compound  space group  method  net magnetization [μB per atom]
YCuCl  P-3m1  optB86b-vdW  0.0
LuPd2Sn  Fm-3m  r2SCAN  0.0
huntite-type YSc₃(BO₃)₄  -  r2SCAN  0.0
CdSnSeBr₂  Cmcm  r2SCAN  0.0
NiAs-type manganese(II) selenide  P6₃/mmc  r2SCAN  0.0
PdAuBi₂  P-3m1  r2SCAN  0.0
Pt₃C₂O₂  P-31m  r2SCAN+rVV10  0.0
Ba₅Cd₂Ga₃Pb  P-6m2  r2SCAN  0.0
barium cyanamide  Pnma  r2SCAN+rVV10  0.0
MgGaGe  P4/nmm  r2SCAN  0.0
NaBiTi2O6  P4mm  r2SCAN  0.0
UV2O6  P-31m  r2SCAN+U  0.4
NaYIr₄  F-43m  r2SCAN  0.1
Sc₄Sn₂Ge  I-42d  r2SCAN  0.0
CaSnF₆  Fm-3m  r2SCAN+rVV10  0.0
(SCl2)(Br2)  Pmmn  r2SCAN+rVV10  0.0
CsBrF₂  C2/m  r2SCAN+rVV10  0.0
Ba3CdNb2O9  P-3m1  r2SCAN  0.0
Na₃AuO  Pm-3m  r2SCAN+rVV10  0.0
TaPt2  Cmcm  r2SCAN  0.0
NbV₂O₆(PO₄)  P4/n  r2SCAN+rVV10  0.0
LiAl₂H  P4/nmm  r2SCAN  0.0
Mg₂B₃C  Pmm2  r2SCAN  0.0
lead hafnate  R3c  r2SCAN  0.0
ferroelectric CDP  -  r2SCAN  0.0
zinc indium selenide  P3m1  HSE06+D3  0.0
Sc₃TaN₄  Pm-3m  r2SCAN  0.0
La₂TlH₂  I4/mmm  r2SCAN  0.0
Na₂LiCoF₆  I4/m  r2SCAN+U  0.0
Mg₂NiSn  F-43m  r2SCAN+rVV10  0.0
CaHfSiO₅  C2/c  r2SCAN  0.0
Mg₂ZnP₂  P3m1  HSE06  0.0